Calculated properties

compound; symmetry; theory; result; experiment
ordered NaI₀.₈Cl₀.₂; Cmc2₁; PBE; "density 3.22 g/cm³; energy above competing phases 21 meV/atom; cohesive energy 2.58 eV/atom"; -
NbPSe₃; R3̄; r²SCAN; "density 5.14 g/cm³; energy above competing phases 262 meV/atom; cohesive energy 3.86 eV/atom"; -
KPd₄P₂; Cmmm; r²SCAN+rVV10; "density 6.73 g/cm³; energy above competing phases 61 meV/atom; cohesive energy 4.16 eV/atom; states at Fermi level 0.60 per eV per atom"; -
NaAg₂AlF₆; Fm3̄m; PBE; "density 4.78 g/cm³; energy above competing phases 13 meV/atom; cohesive energy 4.00 eV/atom"; -
GdO(OH); P2₁2₁2₁; r²SCAN; "density 7.02 g/cm³; energy above competing phases 21 meV/atom; cohesive energy 5.77 eV/atom"; -
CsDySe₂; P6₃/mmc; r²SCAN+rVV10; "density 5.92 g/cm³; energy above competing phases -102 meV/atom"; -
CuV₂O₆; P2₁/c; r²SCAN+U; "density 3.84 g/cm³; energy above competing phases 107 meV/atom"; -
CsLuO₂; P4/nmm; r²SCAN+rVV10; "density 6.91 g/cm³; cohesive energy 5.67 eV/atom"; CsLuO2 (phase not stated): density = 7.8 g/cm³
NaV₃O₈; P2₁/m; r²SCAN+U; "density 3.38 g/cm³; energy above competing phases -15 meV/atom"; -
Sr5Cr4O9; Cmmm; r²SCAN; "density 5.06 g/cm³; energy above competing phases 40 meV/atom; cohesive energy 5.26 eV/atom"; -
Bi₂GeTe₄; R3̄m; r²SCAN+rVV10; "density 7.31 g/cm³; energy above competing phases 22 meV/atom; cohesive energy 2.93 eV/atom"; density = 7.54 g/cm³ (hexagonal, experimental density)
Mg₂Hf₂Zr₃O₁₂; P1; PBE; "density 6.48 g/cm³; energy above competing phases 27 meV/atom; cohesive energy 7.04 eV/atom"; -
PtHg₄; Im3̄m; r²SCAN; "density 13.36 g/cm³; energy above competing phases -86 meV/atom; cohesive energy 1.66 eV/atom; states at Fermi level 0.21 per eV per atom"; -
UNiSi3; Cmmm; r²SCAN; "density 7.73 g/cm³; energy above competing phases 12 meV/atom; cohesive energy 5.34 eV/atom; states at Fermi level 0.47 per eV per atom"; -
ordered Cs₀.₅Rb₀.₅NbO₃; P1̄; r²SCAN; "density 4.70 g/cm³; cohesive energy 5.85 eV/atom"; -
BaBe2(BO3)2; Fddd; r²SCAN; "density 3.78 g/cm³; energy above competing phases -12 meV/atom; cohesive energy 6.50 eV/atom"; -